Relaxed structures from a DFT study of Cl at the coincidence interface of Cu(111) with two sheets of 2H-MoS2

They can include metastable forms and reference structures, such as a clean host or a free molecule. Learned potentials proposed many of the starting structures, and made any amorphous part.

A periodic cell (ClCu113Mo24S48), relaxed in r2SCAN+rVV10 with the first 31 atoms held:
186
Lattice="-10.0695 4.3602 0 1.2587 -10.9005 0 0 0 24.2559" pbc="T T T"
Cu -2.632 -4.004 0.628
Cu -3.869 -6.248 0.667
Cu -1.297 -6.196 0.668
Cu -5.198 -4.065 0.668
Cu -0.071 -3.953 0.667
Cu -3.957 -1.812 0.667
Cu -1.402 -1.752 0.668
Cu 1.121 -10.512 0.813
Cu -2.593 -8.385 0.753
Cu -0.075 -8.361 0.813
Cu -6.429 -6.229 0.761
Cu -7.684 -4.04 0.813
Cu -8.876 -1.82 0.761
Cu -6.446 -1.847 0.753
Cu -7.65 0.378 0.776
Cu -5.177 0.36 0.776
Cu -2.661 0.397 0.761
Cu -6.398 2.511 0.776
Cu -8.927 2.58 0.753
S -2.632 -4.004 22.599
S -2.005 -9.454 22.706
S -7.037 -7.277 22.706
S -3.888 -6.867 22.655
S -0.783 -6.52 22.654
S -8.926 -4.731 22.714
S -5.735 -4.347 22.654
S -7.665 -1.823 22.706
S -4.483 -1.485 22.655
S -1.378 -1.145 22.654
S -9.595 0.699 22.655
S -6.408 1.083 22.722
Cu -2.611 -6.875 2.724
Cu -3.888 -4.718 2.687
Cu -1.369 -4.694 2.689
Cu -5.156 -2.563 2.738
Cu -2.648 -2.534 2.7
Cu -0.142 -2.515 2.737
Cu -1.369 -9.064 2.806
Cu -7.688 -6.885 2.806
Cu -5.141 -6.888 2.755
Cu -0.107 -6.87 2.779
Cu -8.936 -4.707 2.85
Cu -6.411 -4.729 2.781
Cu -7.671 -2.545 2.807
Cu -6.411 -0.37 2.785
Cu -3.898 -0.37 2.768
Cu -8.933 -0.339 2.763
Cu -1.401 -0.346 2.79
Cu -7.681 1.838 2.781
Cu -5.137 1.831 2.779
Cu -3.886 -7.589 4.784
Cu -1.382 -7.583 4.808
Cu -7.683 -5.42 4.843
Cu -5.146 -5.415 4.792
Cu -2.633 -5.402 4.768
Cu -0.127 -5.398 4.806
Cu -6.411 -3.252 4.826
Cu -3.89 -3.252 4.797
Cu -8.942 -3.226 4.847
Cu -1.387 -3.239 4.799
Cu -7.675 -1.063 4.819
Cu -5.148 -1.091 4.814
Cu -2.643 -1.084 4.829
Cu -0.139 -1.068 4.83
Cu -8.943 1.124 4.809
Cu -6.411 1.112 4.799
Cu -3.893 1.105 4.815
Cu -7.674 3.303 4.805
Cu -0.137 -9.787 4.855
Cu -2.637 -8.311 6.829
Cu -6.434 -6.123 6.835
Cu -3.893 -6.107 6.827
Cu -1.375 -6.097 6.844
Cu -7.677 0.405 6.845
Cu -5.15 0.375 6.833
Cu -6.418 2.584 6.812
Cu 1.109 -10.499 6.89
Cu -0.138 -8.302 6.872
Cu -5.151 -3.951 6.878
Cu -7.685 -3.949 6.879
Cu -2.634 -3.942 6.897
Cu -0.13 -3.932 6.895
Cu -8.938 -1.752 6.874
Cu -6.408 -1.787 6.873
Cu -3.892 -1.794 6.913
Cu -1.393 -1.782 6.923
Cu -2.652 0.386 6.895
Cu -8.953 2.588 6.86
Cu -5.187 -6.83 8.791
Cu -2.611 -6.815 8.818
Cu -5.165 1.837 8.799
Cu -1.406 -9.035 8.9
Cu -7.704 -6.836 8.896
Cu -0.132 -6.814 8.904
Cu -8.963 -4.66 8.903
Cu -6.413 -4.667 8.906
Cu -3.885 -4.64 8.949
Cu -7.678 -2.479 8.902
Cu -8.937 -0.273 8.925
Cu -6.42 -0.31 8.881
Cu -7.691 1.885 8.861
Cu -1.374 -4.636 8.99
Cu -5.166 -2.492 8.974
Cu -2.649 -2.476 9.035
Cu -0.131 -2.462 8.994
Cu -3.922 -0.322 8.969
Cu -1.409 -0.308 8.985
Cu -6.444 1.139 10.846
Cu -6.478 -7.517 10.864
Cu -1.312 -7.545 10.911
Cl -3.882 -7.381 10.923
Cu -7.715 -5.351 10.903
Cu -8.933 -3.188 10.9
Cu -7.677 -1.013 10.913
Cu -3.963 1.145 10.949
Cu -0.179 -9.688 10.967
Cu -5.224 -5.354 10.965
Cu -0.047 -5.354 11.012
Cu -6.474 -3.222 10.974
Cu -5.239 -1.031 11.015
Cu -0.141 -0.932 11.046
Cu -8.88 1.225 11.001
Cu -2.536 -5.316 11.052
Cu -3.941 -3.221 11.072
Cu -1.342 -3.144 11.093
Cu -2.706 -0.981 11.083
S -0.499 -8.595 13.309
S -5.541 -6.366 13.338
S -7.399 -3.839 13.291
S -9.339 -1.293 13.312
S -6.127 -0.951 13.319
S -8.072 1.582 13.318
S -9.95 4.105 13.329
S -2.384 -5.988 13.359
S -4.241 -3.464 13.37
S -1.143 -3.124 13.385
S -2.984 -0.615 13.372
S -4.868 1.895 13.366
Mo -3.85 -7.13 14.896
Mo -0.704 -6.761 14.907
Mo -8.878 -4.942 14.893
Mo -5.739 -4.562 14.913
Mo -7.631 -2.031 14.89
Mo -4.475 -1.67 14.946
Mo -9.521 0.505 14.927
Mo -6.373 0.857 14.906
Mo -3.201 1.219 14.931
Mo -8.26 3.415 14.902
Mo -2.594 -4.208 14.959
Mo -1.327 -1.313 14.957
S -0.472 -8.573 16.465
S -5.527 -6.393 16.453
S -2.386 -6.056 16.475
S -7.426 -3.839 16.45
S -4.287 -3.485 16.502
S -1.111 -3.13 16.512
S -9.303 -1.32 16.462
S -6.181 -0.944 16.469
S -3.007 -0.577 16.508
S -8.043 1.605 16.465
S -4.903 1.956 16.464
S -9.912 4.162 16.473
S -3.91 -6.935 19.522
S -0.729 -6.571 19.525
S -5.8 -4.377 19.526
S -2.631 -4.011 19.477
S -4.524 -1.44 19.523
S -1.363 -1.083 19.525
S -9.528 0.703 19.523
S -2.005 -9.446 19.553
S -7.046 -7.291 19.553
S -8.924 -4.737 19.567
S -7.652 -1.834 19.553
S -6.407 1.077 19.56
Mo -2.429 -5.821 21.045
Mo -4.302 -3.277 21.044
Mo -1.162 -2.926 21.044
Mo -3.686 -8.727 21.11
Mo -0.538 -8.366 21.116
Mo -8.715 -6.557 21.115
Mo -5.571 -6.186 21.088
Mo -7.452 -3.642 21.116
Mo -9.344 -1.106 21.088
Mo -6.191 -0.736 21.11
Mo -3.046 -0.373 21.088
Mo -8.087 1.798 21.11

A periodic cell (ClCu113Mo24S48), relaxed in r2SCAN+rVV10 with the first 31 atoms held:
186
Lattice="-10.0695 4.3602 0 1.2587 -10.9005 0 0 0 24.2559" pbc="T T T"
Cu -2.632 -4.004 0.628
Cu -3.869 -6.248 0.667
Cu -1.297 -6.196 0.668
Cu -5.198 -4.065 0.668
Cu -0.071 -3.953 0.667
Cu -3.957 -1.812 0.667
Cu -1.402 -1.752 0.668
Cu 1.121 -10.512 0.813
Cu -2.593 -8.385 0.753
Cu -0.075 -8.361 0.813
Cu -6.429 -6.229 0.761
Cu -7.684 -4.04 0.813
Cu -8.876 -1.82 0.761
Cu -6.446 -1.847 0.753
Cu -7.65 0.378 0.776
Cu -5.177 0.36 0.776
Cu -2.661 0.397 0.761
Cu -6.398 2.511 0.776
Cu -8.927 2.58 0.753
S -2.632 -4.004 22.599
S -2.005 -9.454 22.706
S -7.037 -7.277 22.706
S -3.888 -6.867 22.655
S -0.783 -6.52 22.654
S -8.926 -4.731 22.714
S -5.735 -4.347 22.654
S -7.665 -1.823 22.706
S -4.483 -1.485 22.655
S -1.378 -1.145 22.654
S -9.595 0.699 22.655
S -6.408 1.083 22.722
Cu -2.635 -6.904 2.731
Cu -3.913 -4.744 2.693
Cu -1.395 -4.727 2.683
Cu -5.182 -2.582 2.741
Cu -2.678 -2.561 2.689
Cu -0.166 -2.541 2.724
Cu -1.391 -9.094 2.807
Cu -7.706 -6.91 2.807
Cu -5.16 -6.908 2.767
Cu -0.129 -6.907 2.777
Cu -6.429 -4.754 2.794
Cu -8.954 -4.743 2.85
Cu -7.693 -2.572 2.81
Cu -8.96 -0.366 2.755
Cu -6.439 -0.388 2.784
Cu -3.927 -0.391 2.762
Cu -1.426 -0.38 2.778
Cu -7.701 1.82 2.779
Cu -5.16 1.811 2.786
Cu -0.179 -9.858 4.84
Cu -3.93 -7.633 4.811
Cu -1.428 -7.646 4.812
Cu -5.187 -5.46 4.828
Cu -2.685 -5.459 4.776
Cu -0.177 -5.465 4.788
Cu -8.982 -3.295 4.844
Cu -6.455 -3.297 4.842
Cu -3.947 -3.3 4.797
Cu -1.444 -3.298 4.764
Cu -7.724 -1.113 4.814
Cu -5.207 -1.125 4.818
Cu -2.706 -1.135 4.807
Cu -0.184 -1.122 4.81
Cu -8.99 1.075 4.785
Cu -6.456 1.076 4.806
Cu -3.948 1.058 4.821
Cu -7.71 3.263 4.814
Cu -7.712 -5.476 4.857
Cu -0.2 -8.42 6.85
Cu -1.462 -6.207 6.844
Cu -0.207 -4.019 6.822
Cu -9.002 -1.855 6.848
Cu -7.736 0.341 6.819
Cu -9.011 2.52 6.83
Cu -6.48 2.534 6.847
Cu 1.057 -10.586 6.877
Cu -2.717 -8.383 6.858
Cu -6.473 -6.197 6.891
Cu -3.965 -6.187 6.886
Cu -7.737 -4.035 6.902
Cu -5.229 -4.023 6.927
Cu -2.735 -4.018 6.87
Cu -6.488 -1.856 6.891
Cu -3.989 -1.863 6.901
Cu -1.481 -1.861 6.85
Cu -5.239 0.326 6.867
Cu -2.737 0.31 6.875
Cu -0.212 -6.986 8.834
Cu -1.504 -4.74 8.845
Cu -9.005 -0.386 8.809
Cu -7.774 1.789 8.843
Cu -1.5 -9.129 8.894
Cu 1.047 -9.147 8.913
Cu -7.757 -6.938 8.894
Cu -5.235 -6.938 8.935
Cu -2.741 -6.933 8.928
Cu -7.778 -2.592 8.944
Cu -0.237 -2.555 8.863
Cu -6.54 -0.414 8.918
Cu -4.04 -0.417 8.947
Cu -1.514 -0.414 8.901
Cu -5.27 1.777 8.882
Cu -6.5 -4.769 8.993
Cu -4 -4.749 9.012
Cu -5.28 -2.584 9.017
Cu -2.763 -2.577 8.984
Cu -0.257 -9.853 10.891
Cu -1.497 -7.732 10.918
Cu -9.063 -3.39 10.922
Cu -0.227 -1.086 10.891
Cu -6.571 1.046 10.882
Cu -9.018 1.125 10.854
Cu -4.063 1.054 10.924
Cu -7.767 3.191 10.915
Cu -3.99 -7.723 10.967
Cu -7.797 -5.553 10.989
Cl -0.415 -5.251 10.978
Cu -1.54 -3.123 11.043
Cu -7.846 -1.131 10.959
Cu -2.812 -1.046 11.023
Cu -5.286 -5.55 11.067
Cu -2.834 -5.506 11.06
Cu -6.605 -3.34 11.069
Cu -4.059 -3.279 11.09
Cu -5.371 -1.102 11.052
S -3.421 -8.612 13.29
S -0.25 -8.234 13.255
S -8.424 -6.432 13.285
S -0.921 -2.84 13.346
S -5.881 -0.665 13.346
S -2.777 -0.31 13.307
S -7.807 1.922 13.296
S -5.294 -6.04 13.358
S -2.215 -5.709 13.379
S -7.126 -3.523 13.36
S -4.039 -3.187 13.392
S -8.954 -1.018 13.383
Mo -1.72 -9.351 14.864
Mo -6.763 -7.166 14.895
Mo -3.63 -6.816 14.927
Mo -0.461 -6.441 14.886
Mo -8.65 -4.62 14.883
Mo -4.228 -1.361 14.943
Mo -1.092 -0.996 14.888
Mo -9.266 0.82 14.895
Mo -6.126 1.184 14.888
Mo -5.5 -4.264 14.967
Mo -2.369 -3.905 14.955
Mo -7.351 -1.732 14.956
S -3.391 -8.649 16.445
S -0.267 -8.26 16.424
S -8.446 -6.436 16.44
S -7.808 1.913 16.446
S -5.309 -6.106 16.492
S -2.139 -5.743 16.479
S -7.208 -3.559 16.499
S -4.031 -3.167 16.521
S -0.869 -2.799 16.466
S -9.073 -0.993 16.468
S -5.902 -0.605 16.489
S -2.748 -0.242 16.451
S -3.904 -6.929 19.524
S -0.723 -6.565 19.526
S -5.793 -4.371 19.526
S -2.623 -4.005 19.477
S -4.518 -1.434 19.525
S -1.358 -1.077 19.525
S -9.522 0.711 19.523
S -1.999 -9.441 19.554
S -7.041 -7.285 19.553
S -8.92 -4.731 19.566
S -7.646 -1.827 19.553
S -6.402 1.084 19.561
Mo -2.424 -5.817 21.045
Mo -4.297 -3.274 21.044
Mo -1.159 -2.922 21.045
Mo -3.682 -8.723 21.11
Mo -0.534 -8.362 21.116
Mo -8.711 -6.553 21.116
Mo -5.569 -6.182 21.088
Mo -7.449 -3.638 21.115
Mo -9.341 -1.102 21.088
Mo -6.187 -0.731 21.11
Mo -3.042 -0.369 21.088
Mo -8.083 1.803 21.11

A periodic cell (ClCu113Mo24S48), relaxed in r2SCAN+rVV10 with the first 31 atoms held:
186
Lattice="-10.0695 4.3602 0 1.2587 -10.9005 0 0 0 24.2559" pbc="T T T"
Cu -2.632 -4.004 0.628
Cu -3.869 -6.248 0.667
Cu -1.297 -6.196 0.668
Cu -5.198 -4.065 0.668
Cu -0.071 -3.953 0.667
Cu -3.957 -1.812 0.667
Cu -1.402 -1.752 0.668
Cu 1.121 -10.512 0.813
Cu -2.593 -8.385 0.753
Cu -0.075 -8.361 0.813
Cu -6.429 -6.229 0.761
Cu -7.684 -4.04 0.813
Cu -8.876 -1.82 0.761
Cu -6.446 -1.847 0.753
Cu -7.65 0.378 0.776
Cu -5.177 0.36 0.776
Cu -2.661 0.397 0.761
Cu -6.398 2.511 0.776
Cu -8.927 2.58 0.753
S -2.632 -4.004 22.599
S -2.005 -9.454 22.706
S -7.037 -7.277 22.706
S -3.888 -6.867 22.655
S -0.783 -6.52 22.654
S -8.926 -4.731 22.714
S -5.735 -4.347 22.654
S -7.665 -1.823 22.706
S -4.483 -1.485 22.655
S -1.378 -1.145 22.654
S -9.595 0.699 22.655
S -6.408 1.083 22.722
Cu -2.604 -6.9 2.739
Cu -3.881 -4.748 2.698
Cu -1.37 -4.724 2.699
Cu -5.149 -2.588 2.728
Cu -2.645 -2.556 2.698
Cu -0.146 -2.538 2.735
Cu -1.357 -9.081 2.808
Cu -7.682 -6.913 2.811
Cu -5.135 -6.916 2.767
Cu -0.098 -6.899 2.789
Cu -6.397 -4.763 2.784
Cu -7.664 -2.571 2.803
Cu -8.938 -0.363 2.759
Cu -6.411 -0.389 2.778
Cu -3.893 -0.388 2.758
Cu -1.393 -0.366 2.787
Cu -7.679 1.817 2.779
Cu -5.132 1.812 2.78
Cu -8.919 -4.737 2.854
Cu -3.871 -7.637 4.81
Cu -1.363 -7.628 4.834
Cu -5.125 -5.478 4.825
Cu -2.625 -5.457 4.803
Cu -0.127 -5.453 4.819
Cu -6.392 -3.323 4.805
Cu -3.883 -3.306 4.795
Cu -1.393 -3.292 4.804
Cu -7.679 -1.111 4.804
Cu -5.135 -1.132 4.789
Cu -2.635 -1.124 4.816
Cu -0.134 -1.114 4.831
Cu -8.96 1.085 4.79
Cu -6.407 1.077 4.792
Cu -3.867 1.075 4.801
Cu -7.664 3.255 4.82
Cu -0.111 -9.83 4.859
Cu -7.654 -5.481 4.858
Cu -8.921 -3.283 4.857
Cu -6.402 -1.927 6.771
Cu -7.732 0.379 6.778
Cu -5.085 0.371 6.772
Cu -6.398 2.543 6.846
Cu 1.141 -10.571 6.891
Cu -2.616 -8.361 6.873
Cu -0.114 -8.376 6.895
Cu -6.394 -6.203 6.891
Cu -3.871 -6.191 6.9
Cu -1.379 -6.185 6.907
Cu -7.662 -4.037 6.896
Cu -5.123 -4.04 6.909
Cu -2.627 -4.026 6.921
Cu -0.138 -4.015 6.905
Cu -3.868 -1.876 6.88
Cu -1.378 -1.855 6.903
Cu -8.95 -1.837 6.882
Cu -2.626 0.325 6.889
Cu -8.94 2.526 6.87
Cl -6.38 -0.469 8.636
Cu -1.378 -9.109 8.925
Cu -7.668 -6.924 8.921
Cu -5.12 -6.938 8.94
Cu -8.936 -4.764 8.923
Cu -7.694 -2.623 8.94
Cu -7.694 1.842 8.891
Cu -5.114 1.844 8.896
Cu -2.603 -6.918 8.988
Cu -0.116 -6.91 8.955
Cu -6.386 -4.77 8.962
Cu -3.871 -4.78 9.027
Cu -1.384 -4.733 9.026
Cu -5.113 -2.647 9.014
Cu -2.638 -2.581 9.015
Cu -0.122 -2.559 8.984
Cu -8.986 -0.364 8.968
Cu -3.846 -0.41 8.951
Cu -1.374 -0.41 8.951
Cu -0.121 -9.828 10.936
Cu -7.676 -5.5 10.942
Cu -8.916 -3.308 10.947
Cu -3.914 1.043 10.933
Cu -6.404 1.071 10.92
Cu -7.65 3.231 10.922
Cu -3.855 -7.726 11.005
Cu -1.322 -7.686 11.012
Cu -6.463 -3.331 11.02
Cu -7.684 -1.11 11.019
Cu -2.681 -1.081 11.042
Cu -0.118 -1.067 11.004
Cu -8.874 1.12 11.005
Cu -5.155 -5.554 11.05
Cu -2.595 -5.514 11.093
Cu -0.058 -5.449 11.051
Cu -3.937 -3.323 11.093
Cu -1.366 -3.248 11.086
Cu -5.194 -1.134 11.1
S -3.693 -8.684 13.293
S -0.571 -8.338 13.282
S -8.727 -6.567 13.276
S -5.555 -6.144 13.321
S -7.445 -3.626 13.282
S -9.406 -1.092 13.324
S -6.193 -0.738 13.298
S -3.041 -0.401 13.313
S -8.127 1.805 13.291
S -2.448 -5.785 13.372
S -4.285 -3.281 13.368
S -1.196 -2.939 13.365
Mo -2.013 -9.451 14.874
Mo -7.047 -7.262 14.877
Mo -3.904 -6.895 14.918
Mo -0.767 -6.546 14.919
Mo -8.94 -4.725 14.863
Mo -5.79 -4.353 14.914
Mo -7.683 -1.817 14.878
Mo -4.528 -1.455 14.909
Mo -1.376 -1.097 14.909
Mo -9.574 0.721 14.912
Mo -6.421 1.089 14.863
Mo -2.643 -3.999 14.965
S -3.694 -8.739 16.436
S -0.542 -8.382 16.438
S -8.714 -6.525 16.435
S -7.491 -3.63 16.436
S -6.223 -0.717 16.437
S -8.084 1.824 16.436
S -5.596 -6.178 16.46
S -2.435 -5.834 16.5
S -4.341 -3.257 16.492
S -1.156 -2.895 16.493
S -9.349 -1.101 16.459
S -3.058 -0.353 16.452
S -3.912 -6.93 19.522
S -0.73 -6.566 19.524
S -5.801 -4.371 19.524
S -2.632 -4.005 19.475
S -4.525 -1.434 19.521
S -1.365 -1.077 19.524
S -9.529 0.71 19.522
S -2.007 -9.441 19.552
S -7.048 -7.285 19.552
S -8.926 -4.731 19.565
S -7.653 -1.829 19.552
S -6.408 1.082 19.559
Mo -2.429 -5.817 21.043
Mo -4.303 -3.273 21.043
Mo -1.164 -2.923 21.044
Mo -3.687 -8.724 21.109
Mo -0.539 -8.362 21.114
Mo -8.716 -6.553 21.115
Mo -5.573 -6.182 21.088
Mo -7.453 -3.639 21.115
Mo -9.345 -1.103 21.087
Mo -6.191 -0.732 21.109
Mo -3.047 -0.369 21.087
Mo -8.088 1.801 21.109

A periodic cell (ClCu114Mo24S48), relaxed in r2SCAN+rVV10 with the first 31 atoms held:
187
Lattice="-10.0695 4.3602 0 1.2587 -10.9005 0 0 0 24.2559" pbc="T T T"
Cu -2.632 -4.004 0.628
Cu -3.869 -6.248 0.667
Cu -1.297 -6.196 0.668
Cu -5.198 -4.065 0.668
Cu -0.071 -3.953 0.667
Cu -3.957 -1.812 0.667
Cu -1.402 -1.752 0.668
Cu 1.121 -10.512 0.813
Cu -2.593 -8.385 0.753
Cu -0.075 -8.361 0.813
Cu -6.429 -6.229 0.761
Cu -7.684 -4.04 0.813
Cu -8.876 -1.82 0.761
Cu -6.446 -1.847 0.753
Cu -7.65 0.378 0.776
Cu -5.177 0.36 0.776
Cu -2.661 0.397 0.761
Cu -6.398 2.511 0.776
Cu -8.927 2.58 0.753
S -2.632 -4.004 22.599
S -2.005 -9.454 22.706
S -7.037 -7.277 22.706
S -3.888 -6.867 22.655
S -0.783 -6.52 22.654
S -8.926 -4.731 22.714
S -5.735 -4.347 22.654
S -7.665 -1.823 22.706
S -4.483 -1.485 22.655
S -1.378 -1.145 22.654
S -9.595 0.699 22.655
S -6.408 1.083 22.722
Cu -2.611 -6.908 2.74
Cu -3.893 -4.758 2.713
Cu -1.388 -4.74 2.687
Cu -5.159 -2.601 2.734
Cu -2.668 -2.567 2.689
Cu -0.162 -2.557 2.712
Cu -8.948 -0.38 2.739
Cu -3.914 -0.394 2.748
Cu -1.368 -9.096 2.805
Cu -7.691 -6.935 2.791
Cu -5.142 -6.92 2.767
Cu -0.107 -6.917 2.77
Cu -8.935 -4.765 2.842
Cu -6.406 -4.78 2.784
Cu -7.67 -2.593 2.791
Cu -6.422 -0.401 2.765
Cu -1.415 -0.383 2.774
Cu -7.689 1.805 2.765
Cu -5.142 1.809 2.773
Cu -3.885 -7.643 4.801
Cu -1.369 -7.648 4.821
Cu -7.677 -5.543 4.828
Cu -2.65 -5.48 4.829
Cu -0.152 -5.487 4.773
Cu -8.938 -3.332 4.812
Cu -6.411 -3.349 4.803
Cu -3.914 -3.326 4.825
Cu -1.436 -3.318 4.755
Cu -5.173 -1.151 4.782
Cu -0.172 -1.15 4.782
Cu -7.694 -1.143 4.767
Cu -2.696 -1.137 4.791
Cu -8.975 1.048 4.751
Cu -6.426 1.055 4.767
Cu -3.907 1.06 4.794
Cu -7.679 3.228 4.796
Cu -0.144 -9.867 4.855
Cu -5.152 -5.496 4.852
Cu -7.709 0.301 6.748
Cu -2.612 -8.363 6.823
Cu -7.676 -4.158 6.806
Cu -0.197 -4.051 6.78
Cu -8.961 -1.901 6.782
Cu -6.435 -1.922 6.79
Cu -1.5 -1.871 6.798
Cu -5.173 0.309 6.782
Cu -8.986 2.477 6.777
Cu -6.413 2.502 6.797
Cu 1.09 -10.655 6.874
Cu -0.112 -8.416 6.886
Cu -6.419 -6.282 6.912
Cu -1.391 -6.207 6.918
Cu -3.966 -1.889 6.914
Cu -2.704 0.319 6.873
Cu -3.906 -6.228 6.952
Cu -5.179 -4.08 6.957
Cu -2.683 -4.055 6.96
Cu -7.707 -2.79 8.706
Cu -0.3 -2.564 8.722
Cu -8.994 -0.451 8.725
Cu -6.448 -0.461 8.724
Cu -7.714 1.744 8.731
Cu -5.084 1.802 8.745
Cu -1.374 -9.11 8.903
Cu -0.11 -6.958 8.941
Cu -8.946 -4.896 8.897
Cu -3.998 -0.432 8.936
Cu -1.515 -0.446 8.9
Cu -8.976 3.849 8.913
Cu -5.148 -7.035 9.002
Cu -2.614 -6.932 9.014
Cu -6.427 -4.901 9.003
Cu -1.402 -4.748 9.04
Cu -5.263 -2.649 9.024
Cu -2.771 -2.61 9.036
Cu -3.936 -4.814 9.102
Cu -7.698 -1.51 10.534
Cu -9.26 1.122 10.561
Cu -6.238 1.13 10.577
Cu -0.173 -9.915 10.918
Cu -8.973 -3.482 10.89
Cu -0.26 -1.139 10.889
Cu -3.875 1.036 10.889
Cu -7.737 3.104 10.931
Cu -1.333 -7.725 11.039
Cu -7.746 -5.655 11.005
Cu -0.117 -5.547 10.996
Cu -5.254 -1.166 10.981
Cu -3.831 -7.729 11.05
Cu -5.205 -5.656 11.146
Cu -6.504 -3.511 11.067
Cu -1.52 -3.28 11.106
Cu -2.767 -1.117 11.066
Cu -2.627 -5.533 11.156
Cu -4.026 -3.355 11.161
Cl -7.758 0.21 11.768
S -3.62 -8.571 13.412
S -0.483 -8.216 13.399
S -8.606 -6.397 13.412
S -7.337 -3.49 13.409
S -1.084 -2.814 13.43
S -2.952 -0.281 13.415
S -5.47 -6.013 13.465
S -2.366 -5.681 13.468
S -4.198 -3.162 13.475
S -9.359 -1.014 13.514
S -5.997 -0.655 13.529
S -8.005 2.081 13.553
Mo -1.921 -9.329 14.982
Mo -3.811 -6.775 15.036
Mo -0.702 -6.441 15.049
Mo -8.846 -4.586 14.983
Mo -5.688 -4.224 15.04
Mo -2.542 -3.877 15.05
Mo -7.582 -1.701 15.013
Mo -1.274 -0.966 14.998
Mo -9.478 0.862 15.027
Mo -6.308 1.225 15.023
Mo -6.955 -7.072 15.07
Mo -4.382 -1.353 15.064
S -3.58 -8.61 16.566
S -0.458 -8.268 16.559
S -8.661 -6.378 16.573
S -5.469 -6.026 16.612
S -2.352 -5.699 16.608
S -7.395 -3.506 16.563
S -4.215 -3.16 16.616
S -1.067 -2.766 16.578
S -9.268 -0.973 16.575
S -6.108 -0.609 16.579
S -2.928 -0.222 16.57
S -7.996 1.959 16.587
S -3.909 -6.925 19.53
S -0.728 -6.562 19.53
S -5.799 -4.365 19.532
S -2.628 -4 19.485
S -4.522 -1.43 19.529
S -1.362 -1.073 19.532
S -9.527 0.714 19.529
S -2.004 -9.437 19.56
S -7.046 -7.28 19.559
S -8.923 -4.726 19.573
S -7.65 -1.824 19.558
S -6.405 1.087 19.565
Mo -2.427 -5.815 21.048
Mo -4.301 -3.27 21.048
Mo -1.161 -2.92 21.049
Mo -3.685 -8.721 21.114
Mo -0.537 -8.359 21.119
Mo -8.714 -6.55 21.119
Mo -5.572 -6.179 21.092
Mo -7.451 -3.635 21.12
Mo -9.343 -1.1 21.091
Mo -6.19 -0.728 21.113
Mo -3.045 -0.366 21.092
Mo -8.086 1.804 21.113
